Simulation summary

1. Zr2AgAl (space group P4/mmm, tetragonal): DFT (r2SCAN) a-axis length 3.065 Å, unit-cell edge length c 8.247 Å
2. (10-11)-oriented CaHfO3 surface (space group R-3, rhombohedral), 9.1 Å thick: hybrid DFT (HSE06) calculated direct gap E_g,dir 4.902 eV
3. Ga3Al5N4P4 (space group Pm, monoclinic), point defect Va_N^0 (next to 2 Al and 2 Ga), 32-atom supercell, elemental reference states: hybrid DFT (HSE06) (remark: doubtful: it includes the strain energy of another functional's geometry) formation energy 3.03 eV
4. Cu2ZnSiS4 (space group Pmn21, orthorhombic), point defect Fe_Cu, 1 out of 8: DFT (PBEsol) total magnetization of the cell 3 Bohr magnetons, highest spin moment of any atom 2.410 Bohr magnetons
5. K2H2FeOF5 (space group C2/c), Sr substituting for K, 1 in 8: DFT (r2SCAN) ΔE_sub -2.79 eV
6. (100)-oriented Ba2SrCl6 surface (space group Immm, orthorhombic), 10.1 Å thick: DFT (r2SCAN) valence band maximum below the vacuum level 6.51 eV
7. Sr3Hf2O7 (space group Ccce, orthorhombic), point defect P_O (site 2 of 3), 1 out of 14: DFT (PBEsol) calculated widest band gap in the vicinity of the Fermi level 2.872 eV, calculated electronic gap between occupied and empty levels 0.000 eV
8. (010)-oriented Sc6ZnSe5 surface (space group C2/m, monoclinic), 5.7 Å thick: HISS density of states within about 0.2 eV of the Fermi energy 0.432 states/eV per atom
9. CaTa3O8 (space group Cm, monoclinic): MACE-MPA-0 (machine-learned potential) bulk modulus B 126 GPa
10. Ba2CdAsBi (space group Cmc21), (100) surface, 9.4 Å film: BLYP conduction band minimum below the vacuum level 2.74 eV
11. ZnCd4SeS4 (space group P1, triclinic): PET-MAD-S 1.6 (machine-learned potential) volume 24.7 Å^3/atom
12. V2Co (space group I4/mcm): MACE-MPA-0 (machine-learned potential) volume 12.5 Å^3/atom
13. Mg3InO (space group Pm-3m): SevenNet-0 (machine-learned potential) modulus of rigidity (Hill average) 32.69 GPa, Hill-averaged Young's modulus 79.78 GPa, elastic constant C11 92.66 GPa, elastic constant C12 24.93 GPa, elastic constant C44 31.94 GPa, highest zone-center phonon frequency of the computed cell 282.5 1/cm
14. Sr6Sn2O (space group P21/c), neutral Sr vacancy (site 3 of 3), 36-atom cell, from the pure elements: DFT (PBEsol) formation energy 0.91 eV
15. (010)-oriented V5Co surface (space group Cmmm, orthorhombic), 6.1 Å thick: DFT (PBEsol) workfunction 4.91 eV
16. Cs2CuMnCl6 (space group I4/mmm, tetragonal), point defect Va_Cl^0 (next to 1 Mn), 30-atom supercell: r2SCAN+rVV10 total magnetization of the cell 13 Bohr magnetons, highest spin moment of any atom 4.374 Bohr magnetons
17. AgAlO2 (space group P63/mmc), Nb substituting for Al, 1 in 8: DFT (r2SCAN) a-axis length 2.910 Å, unit-cell edge length c 12.58 Å, doped-site bond distance d_avg, averaged over the 6 nearest neighbours 2.073 Å, per-atom volume change ΔV/V_0 4.765 %
18. IrBiO4 (space group P-1, triclinic), neutral iridium-on-bismuth antisite, 36-site supercell: DFT (r2SCAN) density of states within about 0.4 eV of the Fermi energy 0.511 states/eV per atom
19. HfRuGe (space group Cc, monoclinic), point defect Bi_Ge (next to 3 Hf and 6 Ru), 1 out of 12: DFT (r2SCAN) ΔE_sub 2.31 eV
20. Sr2LaInTe4 (space group P2/m, monoclinic), point defect In_Te^0 (next to 2 In, 1 La and 3 Sr), 32-atom supercell, elemental reference states: hybrid DFT (HSE06) (remark: doubtful: it includes the strain energy of another functional's geometry) formation energy 3.77 eV
21. Ga2Al3N5 (space group I4/mmm), (001) surface, 10.3 Å film: BLYP valence band maximum below the vacuum level 4.64 eV
22. MgSiO3 post-perovskite (space group Cmcm), Zr substituting for Mg, 1 in 12: hybrid DFT (HSE06) calculated widest band gap in the vicinity of the Fermi level 5.333 eV, calculated electronic gap between occupied and empty levels 1.580 eV [measured: undoped MgSiO3 (enstatite, Pbca): band gap = 8.8 eV (300 K, normal-incidence specular reflectance)]
23. Ag3AuS2 (space group Ibam): DFT-LDA (remark: doubtful: it includes the strain energy of another functional's geometry) heat of formation 0.00 eV/atom
24. Sc5Ga3 (space group C2/m, monoclinic), point defect Ge_Ga (site 2 of 2), 1 out of 12: vdW-DF-C09 (remark: doubtful: it includes the strain energy of another functional's geometry) ΔE_sub -0.95 eV